r2SCAN+D3(BJ)-ATM run on rhombohedral Al4C3 [R-3m], Cl substituting for C (6-fold site), 1 in 21 finished: substitution energy = 3.91 eV
MACE-MPA-0 (machine-learned potential) run on monoclinic Al₂GaN₃ [C2/m], P(N) (site 1 of 4), 1/18 substitution finished: substitution energy = 4.09 eV
PBEsol run on Sr4GaBi [C2/c], Pb substituting for Bi, 1 in 4 finished: substitution energy = 0.73 eV
r2SCAN+D3(BJ) run on monoclinic NbBaP₂O₈ [C2/m], S(O) (site 2 of 3), 1/24 substitution finished: substitution energy = 2.81 eV
r2SCAN+SOC run on tetragonal AuPd₅Sr₈ [I4̄], Ba(Sr) (next to 1 Au and 2 Pd), 1/16 substitution (remark: doubtful: it includes the strain energy of another functional's geometry) finished: substitution energy = 0.02 eV
HSE06 run on A15 PdV₃, Ag(Pd), 1/8 substitution (remark: doubtful: it includes the strain energy of another functional's geometry) finished: substitution energy = 2.13 eV
r2SCAN+SOC run on rhombohedral PtLa₂Se [R3̄m], S(Se), 1/7 substitution (remark: doubtful: it includes the strain energy of another functional's geometry) finished: substitution energy = -0.19 eV
PBEsol run on rhombohedral ordered Ga₀.₇₅Al₀.₂₅N [R3m], C(N) (site 4 of 4), 1/16 substitution finished: substitution energy = 4.45 eV
HSE06 run on rhombohedral Ni₄Ti₃ [R3̄], Bi(Ti), 1/12 substitution (remark: doubtful: the cells may differ in a second way, such as a distortion that only some of them made, so their differences needn't come from the stated change) finished: substitution energy = 0.75 eV
r2SCAN run on tetragonal ordered Ge₀.₁₂₅Si₀.₈₇₅ [P4̄m2], Sb(Ge), 1/4 substitution finished: substitution energy = 1.05 eV
HSE06 run on CdZn2Se2Te [Cm], Cl substituting for Se (next to 4 Zn), 1 in 12 (remark: doubtful: it includes the strain energy of another functional's geometry) finished: substitution energy = 1.49 eV
r2SCAN run on tetragonal Rh₃Ir [I4/mmm], Au(Rh) (site 1 of 2), 1/24 substitution (remark: doubtful) finished: substitution energy = 0.75 eV
r2SCAN run on rhombohedral Sc₆TeO₁₂ [R3̄], Pb(Sc), 1/12 substitution (remark: doubtful: the cell isn't fully relaxed) finished: substitution energy = 8.32 eV
MACE-MPA-0 (machine-learned potential) run on monoclinic Zn₂HgTe₃ [C2], Ga(Hg), 1/4 substitution finished: substitution energy = -0.22 eV
r2SCAN-L run on trigonal CuSc₃Mg₃Ge₂ [P31m], Ga(Ge), 1/6 substitution (remark: doubtful: it includes the strain energy of another functional's geometry) finished: substitution energy = 0.49 eV
mBEEF run on triclinic Sn₂Pb₄S₃Se₃ [P1], Ge(Pb) (site 4 of 4), 1/8 substitution (remark: doubtful: it includes the strain energy of another functional's geometry) finished: substitution energy = 1.03 eV
PET-OMat-S (machine-learned potential) run on monoclinic Zn₆Au₆Ca [C2/m], Ga(Zn) (site 2 of 2), 1/12 substitution finished: substitution energy = 0.12 eV
SCAN+rVV10 run on tetragonal Ga₅PtCa [P4/mmm], Cd(Ga) (12-fold site), 1/20 substitution (remark: doubtful: it includes the strain energy of another functional's geometry) finished: substitution energy = 0.18 eV
r2SCAN run on tetragonal Ag₄La₃Ba [P4/mmm], Mg(Ag), 1/16 substitution finished: substitution energy = 0.39 eV
PET-OMAD-S (machine-learned potential) run on orthorhombic AlCuSTe [I2₁2₁2₁], Sn(Al), 1/8 substitution finished: substitution energy = 1.69 eV
HSE06 run on tetragonal Sn₃CuPd₁₂ [P4/mmm], Ge(Sn) (site 1 of 2), 1/6 substitution finished: substitution energy = 0.31 eV
BEEF-vdW run on hexagonal ZnHf₄N₃ [P6₃/mmc], Co(Zn), 1/6 substitution (remark: doubtful: it includes the strain energy of another functional's geometry) finished: substitution energy = 0.69 eV
r2SCAN run on full-Heusler SnCo₂Mn, W(Mn), 1/8 substitution finished: substitution energy = 0.69 eV
r2SCAN+SOC run on Rh5PtAl6 [C2/m], Ge substituting for Al (next to 6 Al, 2 Pt and 6 Rh), 1 in 18 finished: substitution energy = 1.99 eV
r2SCAN+rVV10 run on trigonal Mg₂SiO₄ [P3̄m1], Ga(Mg) (site 1 of 2), 1/12 substitution finished: substitution energy = 4.81 eV
PBEsol run on tetragonal InCu₃Sr₂Ge₄ [P4̄m2], Ga(In), 1/4 substitution finished: substitution energy = -0.27 eV
MS-B86bl run on orthorhombic NiCr₂B₂ [Immm], Pt(Ni), 1/7 substitution (remark: doubtful: it includes the strain energy of another functional's geometry) finished: substitution energy = 1.06 eV
PBEsol run on tetragonal Al₃CuAg₂W₂ [P4mm], Ti(W) (next to 4 Ag, 4 Al and 4 Cu), 1/8 substitution finished: substitution energy = -1.49 eV
PET-OMat-S (machine-learned potential) run on α-Cr, vanadium at a substitutional site, 1/32 substitution finished: substitution energy = -0.28 eV
rMS-RPBEl run on InN, P(In), 1/24 substitution (remark: doubtful: it includes the strain energy of another functional's geometry) finished: substitution energy = -0.35 eV
MACE-MPA-0+D3(BJ) (machine-learned potential) run on Cd4HgSe2Te3 [Cm], Bi substituting for Te (site 2 of 3), 1 in 9 finished: substitution energy = 1.02 eV
LDA run on orthorhombic AlInZnZr [Pmmm], Au(Zn), 1/8 substitution (remark: doubtful: it includes the strain energy of another functional's geometry) finished: substitution energy = -0.45 eV